Simulation summary

Ti2Pd3Ag (P4/mmm) by DFT (r2SCAN) (remark: doubtful: it includes the strain energy of another functional's geometry) → E_form -0.4 eV per atom
Cs2AgAuTe2 (P-6m2) by PET-MAD-S 1.6 (machine-learned potential) → E_form -0.8 eV per atom
Y6Bi3TeSe2 (C2/m) by r2SCAN+SOC → E_form -1.5 eV per atom
Hf3Zr5C4S2O2 (Pm) by SevenNet-l3i5 (machine-learned potential) → E_form -1.5 eV per atom
Sn3C5 (P-43m) by revTPSS → E_form 1.1 eV per atom
AgCo2NiF8 (Cmmm) by DFT (r2SCAN) (remark: not the ground state) → E_form -2.0 eV per atom
Rh3In (P63/mmc) by SCAN+rVV10 (remark: doubtful: it includes the strain energy of another functional's geometry) → E_form -0.2 eV per atom
Ti5Ni6Al (Immm) by r2SCAN-L (remark: doubtful: it includes the strain energy of another functional's geometry) → E_form -0.4 eV per atom
HfTaFe2Ga10 (I4/mmm) by AM05 (remark: doubtful: it includes the strain energy of another functional's geometry) → E_form -0.3 eV per atom
Ca2Ni2Ga3 (C2/m) by SevenNet-0 (machine-learned potential) → E_form -0.5 eV per atom
Co4Al2SiGe3 (Cm) by DFT (PBEsol) → E_form -0.4 eV per atom
Ta2MoGa (P4/mmm) by DFT (PBEsol) → E_form -0.2 eV per atom
BaPdSb2 (Cmcm) by r2SCAN+D3(BJ)+SOC (remark: doubtful: it includes the strain energy of another functional's geometry) → E_form -0.9 eV per atom
Pd3Zn2Al2 (R-3m) by MACE-MPA-0 (machine-learned potential) → E_form -0.6 eV per atom
La4B2N5 (C2/m) by TPSS (remark: doubtful: it includes the strain energy of another functional's geometry) → E_form -1.4 eV per atom
MgZrTiO5 (Cmc21) by revTPSS (remark: doubtful: it includes the strain energy of another functional's geometry) → E_form -3.1 eV per atom